Calculated properties

With r²SCAN, we obtain for Sc4Ir2Ag (R-3m) a volume-normalized absorption cross section of a small nanosphere in water (400–700 nm) of 16 μm²/μm³ and a volume-normalized absorption cross section of a small nanosphere in water (700–1350 nm) of 6.6 μm²/μm³.
With r2SCAN+rVV10, we obtain for monoclinic BaGeSe3 (C2/m, monoclinic) a conduction-band effective mass at 14° from the a axis of 0.53 mₑ, an electron effective mass at 14° from c* of 0.95 mₑ and an electron mass parallel to the b-axis of 1.0 mₑ.
Calculations on K2ReF8 (Pnma) with r²SCAN yield a mh* along b of 9.6 mₑ.
Calculations on rhombohedral TlAcCl (R-3m, rhombohedral) with r2SCAN shifted to the HSE06 gap with spin–orbit coupling yield a calculated absorption onset relative to the band gap of 0.06 eV, a direct absorption edge (α = 10 μm⁻¹) of 1.25 eV, an α_direct at λ = 589 nm of 45 per μm and an ideal solar cell efficiency for a 0.5 μm thick absorber with direct absorption only of 25.8 %.
With r2SCAN+U, we obtain for monoclinic Ca3MnFe2O8 (P2_1, monoclinic) a bulk modulus B0 of 154 GPa.
With r2SCAN+rVV10, we obtain for monoclinic Na2Cr2VTe6 (C2/m, monoclinic) an electron occupation of the 5p subshell per tellurium atom of 4.6 and an occupied Te 5p band centre relative to EF of -2.48 eV.
With r²SCAN, we obtain for monoclinic Zr4Ta2C5 (C2/m, monoclinic) a shear modulus of 157 GPa, an E of 381 GPa, a Poisson ratio (ν) of 0.21, a ρ_calc of 8.83 g cm⁻³, a bulk modulus of 221 GPa and a universal elastic anisotropy (AU) of 0.11.
Calculations on hexagonal Y3IrGa3Sn2 (P-62m, hexagonal) with r²SCAN yield an Y 4d PDOS at EF (states/eV/Y atom) of 0.40, an Ir 5d PDOS at EF (states/eV/Ir atom) of 0.15, a Ga 4s PDOS at EF (states/eV/Ga atom) of 0.015, a Ga 4p PDOS at EF (states/eV/Ga atom) of 0.11, a Sn 5s PDOS at EF (states/eV/Sn atom) of 0.009 and a Sn 5p PDOS at EF (states/eV/Sn atom) of 0.086.
With r²SCAN, we obtain for monoclinic La3Pt4Al2 (C2/m, monoclinic) a mean atoms-in-molecules (AIM) charge on La of 1.52 e, a mean atoms-in-molecules (AIM) charge on Pt of -1.93 e and a mean atoms-in-molecules (AIM) charge on Al of 1.58 e.
With r²SCAN, we obtain for BaAg6Sn2 (P4/mmm) an absorptive part ε2 of the interband dielectric function averaged from 800 to 2500 nm of 32.
Calculations on monoclinic YPtAl11 (C2/m, monoclinic) with r²SCAN yield an electronic density of states N(EF) with SO coupling of 0.44 per eV per atom and a cohesive energy including spin-orbit coupling of 4.03 eV per atom.
Calculations on monoclinic InCrF3 (C2/m, monoclinic) with r2SCAN+U+rVV10 yield an electron mass parallel to the b-axis of 0.11 mₑ, an electron effective mass at 14° from the normal to the bc plane of 2.6 mₑ and an electron m* at 14° relative to the c axis of 4.4 mₑ.
With r2SCAN+rVV10, we obtain for orthorhombic Rb5SmO4 (Pmmn, orthorhombic) an energy separation ΔE to the next valence band of 0.03 eV.
With r²SCAN, we obtain for rhombohedral Li2AgScF6 (R3, rhombohedral) a formation energy per atom of -3.17 eV per atom.
Calculations on tetragonal MnFe2Rh3 (P4/mmm, tetragonal) with r²SCAN yield a bulk modulus B0 of 196 GPa.
With r2SCAN+rVV10, we obtain for cubic Rb2HgTe (Fm-3m, cubic) an electron effective mass for density of states calculations of 2.4 mₑ, an effective density of states at the conduction band edge at room temperature of 9.3e+19 per cm³, an energy separation to the next conduction band of 0.34 eV, an effective mass of holes of 0.93 mₑ, a mdh* of 3.6 mₑ and an effective density of states in the valence band at room temperature of 1.7e+20 per cm³.
Calculations on Sc3TiRu4 (P4/mmm) with r²SCAN yield a L* (CIELAB colour) of 74, an a* of 0.00, a CIELAB b* of -1 and a CIELAB chroma of 1.
Calculations on Co3Ru (P63/mmc) with r²SCAN yield a ρλ figure of merit along the worst transport axis of 9.02 ×10⁻¹⁶ Ω m² and a spin polarization of the current of -4 %.
Calculations on hexagonal SrTa3Se6 (P6_3/mcm, hexagonal) with r2SCAN+rVV10 yield an ε2^inter(3 eV) of 7.1 and an ε2^inter(5 eV) of 11.
With r²SCAN, we obtain for orthorhombic Ca8Rh3Pt2 (Cmmm, orthorhombic) a Drude plasma energy ħΩ_p of 2.48 eV, a root-mean-square Fermi velocity of 3.17 ×10⁵ m/s, a figure of merit ρ0λ of 28.3 ×10⁻¹⁶ Ω m², a lowest free-carrier plasma energy of 2.28 eV, a highest plasma frequency ωp in any direction of 2.64 eV and a product of bulk resistivity and mean free path (ρ0λ) along the optimal axis of 26.4 ×10⁻¹⁶ Ω m².
With r²SCAN, we obtain for hexagonal Ti5Ge3C (P6_3/mcm, hexagonal) an elastic stiffness constant C11 of 313 GPa, an elastic stiffness constant C12 of 86.9 GPa, an elastic stiffness constant C13 of 72.2 GPa, an elastic stiffness constant C33 of 276 GPa and an elastic stiffness constant C44 of 108 GPa.
Calculations on LiCa2PuTe4 (P2/m) with r2SCAN+rVV10 yield an avg. Bader vol. (Li) of 4.5 Å^3, an avg. Bader vol. (Ca) of 14.7 Å^3, an avg. Bader vol. (Pu) of 23.0 Å^3 and an avg. Bader vol. (Te) of 47.8 Å^3.
With r²SCAN, we obtain for tetragonal Pd2CuAu (P4/mmm, tetragonal) a mean atoms-in-molecules (AIM) charge on Pd of -0.10 e, a mean atoms-in-molecules (AIM) charge on Cu of 0.27 e and a mean atoms-in-molecules (AIM) charge on Au of -0.08 e.
With r²SCAN, we obtain for ScMg2CSb (P4/mmm) an ε2^inter(3 eV) of 14 and an ε2^inter(5 eV) of 9.0.